{"formula": "InAl2N3", "sg": "#9", "case": "neutral V_N (site 1 of 3), 36-atom supercell", "xc": "HSE06", "calculated largest energy gap near the Fermi level [eV]": 2.888, "calculated HOMO-LUMO energy gap ΔEHL [eV]": 0.000}
{"formula": "Sr2ScNbO6", "sg": "#12", "case": "neutral O_i, 30-atom supercell", "xc": "HSE06", "calculated largest energy gap near the Fermi level [eV]": 4.542, "calculated HOMO-LUMO energy gap ΔEHL [eV]": 4.542}
{"formula": "Al2Te3", "sg": "Cc", "observed": "Al2Te3 (phase not stated): band gap = 2.4 eV", "xc": "HSE06", "calculated largest energy gap near the Fermi level [eV]": 2.219, "calculated HOMO-LUMO energy gap ΔEHL [eV]": 2.219}
{"formula": "Ga7CuTe9", "sg": "#1", "case": "distant pair", "xc": "r2SCAN", "calculated largest energy gap near the Fermi level [eV]": 0.917, "calculated HOMO-LUMO energy gap ΔEHL [eV]": 0.917}
{"formula": "GaAl5PAs5", "sg": "#146", "xc": "DD-RSH-CAM", "calculated largest energy gap near the Fermi level [eV]": 2.355, "calculated HOMO-LUMO energy gap ΔEHL [eV]": 2.355}
{"formula": "Ba3NiO4", "sg": "#167", "case": "W_Ni, on 1 of 4 sublattice sites", "xc": "HSE06", "remark": "doubtful", "calculated largest energy gap near the Fermi level [eV]": 0.738}
{"formula": "In3Ga5As8", "sg": "#42", "case": "neutral Ga_In (site 2 of 2), 32-atom supercell", "xc": "r2SCANh", "calculated largest energy gap near the Fermi level [eV]": 0.870, "calculated HOMO-LUMO energy gap ΔEHL [eV]": 0.870}
{"formula": "NiTeO4", "sg": "#14", "case": "N_O (next to 2 Ni and 1 Te), on 1 of 24 sublattice sites", "xc": "TM", "calculated largest energy gap near the Fermi level [eV]": 0.529, "calculated HOMO-LUMO energy gap ΔEHL [eV]": 0.529}
{"formula": "K3CuC4N4", "sg": "#161", "case": "B_C (2-fold site), on 1 of 8 sublattice sites", "xc": "evGW0@r2SCAN", "calculated largest energy gap near the Fermi level [eV]": 3.479, "calculated HOMO-LUMO energy gap ΔEHL [eV]": 3.352}
{"formula": "InSb2O4Br", "sg": "P4/mmm", "case": "neutral In vacancy, 32-atom cell", "xc": "r2SCAN", "calculated largest energy gap near the Fermi level [eV]": 1.464, "calculated HOMO-LUMO energy gap ΔEHL [eV]": 0.000}
{"formula": "černýite (copper cadmium tin sulphide)", "case": "Ca_Cu, on 1 of 8 sublattice sites", "observed": "undoped Cu2CdSnS4 (tetragonal, I-42m): band gap = 1.38 eV", "xc": "HSE06", "remark": "doubtful", "calculated largest energy gap near the Fermi level [eV]": 0.951}
{"formula": "Sc2IrBiO8", "sg": "#65", "xc": "HSE06", "remark": "not the ground state", "calculated largest energy gap near the Fermi level [eV]": 1.615, "calculated HOMO-LUMO energy gap ΔEHL [eV]": 1.615, "largest single-site spin moment (m_max) [μB]": 1.215}